Computed values

* RhPdBi in P4/nmm: DFT-PBEsol (remark: doubtful: the cell is unstable against strain in DFT) elastic constant C11 174.4 GPa, elastic constant C12 106.7 GPa, elastic constant C13 107.3 GPa, elastic constant C33 236.9 GPa, elastic constant C44 -22.53 GPa
* CuAsN2 in I-42d, on the lattice of CuPN2: DFT (r2SCAN) elastic constant C11 385.4 GPa, elastic constant C12 336.0 GPa, elastic constant C13 317.7 GPa, elastic constant C33 370.7 GPa, elastic constant C44 -14.19 GPa
* Ti4Fe in I4/m: SevenNet-0 (machine-learned potential) elastic constant C11 99.13 GPa, elastic constant C12 79.94 GPa, elastic constant C13 85.28 GPa, elastic constant C33 155.3 GPa, elastic constant C44 26.38 GPa
* ordered LiO4I0.5Br0.5 in I-4m2: DFT-PBEsol elastic constant C11 49.41 GPa, elastic constant C12 16.04 GPa, elastic constant C13 33.54 GPa, elastic constant C33 37.80 GPa, elastic constant C44 7.75 GPa
* ZrOS in P4/nmm, on the lattice of UOS: PET-OMat-S (machine-learned potential) elastic constant C11 142.7 GPa, elastic constant C12 71.80 GPa, elastic constant C13 67.15 GPa, elastic constant C33 -6.79 GPa, elastic constant C44 33.45 GPa
* ordered Cs3Ta0.5Nb0.5S4 in P-43m: DFT-PBEsol (remark: doubtful: the cell is unstable against strain in DFT) elastic constant C11 40.37 GPa, elastic constant C12 2.41 GPa, elastic constant C44 -7.66 GPa
* Ni3Si in Fm-3m, on the lattice of Fe3Si: MACE-MPA-0 (machine-learned potential) elastic constant C11 146.4 GPa, elastic constant C12 178.8 GPa, elastic constant C44 93.37 GPa
* TaFeNi2 in P4/mmm: DFT (r2SCAN) (remark: doubtful: the run may have ended in a false, metastable or unconverged electronic or spin state) elastic constant C11 214.4 GPa, elastic constant C12 129.9 GPa, elastic constant C13 234.1 GPa, elastic constant C33 284.9 GPa
* Y3O4Br in P4/mmm: MACE-MPA-0 (machine-learned potential) (remark: doubtful: the cell is unstable against strain in DFT) elastic constant C11 187.4 GPa, elastic constant C12 58.41 GPa, elastic constant C13 13.76 GPa, elastic constant C33 77.32 GPa, elastic constant C44 -9.96 GPa
* CdAl2O4 in R3m: DFT (r2SCAN) (remark: doubtful: the cell is unstable against strain in DFT) elastic constant C11 294.3 GPa, elastic constant C12 138.6 GPa, elastic constant C13 122.6 GPa, elastic constant C33 342.6 GPa, elastic constant C44 11.58 GPa
* ZrNb2MoGe4 in R-3m: PET-OMAD-S (machine-learned potential) elastic constant C11 205.9 GPa, elastic constant C12 165.5 GPa, elastic constant C13 113.0 GPa, elastic constant C33 143.3 GPa, elastic constant C44 48.52 GPa
* HfSeCl2 in R3m: MACE-MPA-0 (machine-learned potential) (remark: doubtful: the cell is unstable against strain in DFT) elastic constant C11 -282.9 GPa, elastic constant C12 -243.7 GPa, elastic constant C13 -172.6 GPa, elastic constant C33 25.46 GPa, elastic constant C44 22.84 GPa
* KAgC2N2 in R-3m: PET-MAD-S 1.6 (machine-learned potential) elastic constant C11 11.33 GPa, elastic constant C12 6.55 GPa, elastic constant C13 14.24 GPa, elastic constant C33 74.20 GPa, elastic constant C44 -0.68 GPa
* Ag3SeO3F3 in R3: SevenNet-0 (machine-learned potential) elastic constant C11 54.12 GPa, elastic constant C12 77.56 GPa, elastic constant C13 54.03 GPa, elastic constant C33 55.68 GPa, elastic constant C44 -22.13 GPa
* Ca4HgSe5 in R-3m: MACE-MPA-0 (machine-learned potential) elastic constant C11 62.23 GPa, elastic constant C12 51.21 GPa, elastic constant C13 30.52 GPa, elastic constant C33 79.79 GPa, elastic constant C44 -28.10 GPa
* LiO2Br in P42/ncm: rev-vdW-DF2 elastic constant C11 43.56 GPa, elastic constant C12 30.53 GPa, elastic constant C13 19.30 GPa, elastic constant C33 26.92 GPa, elastic constant C44 -4.18 GPa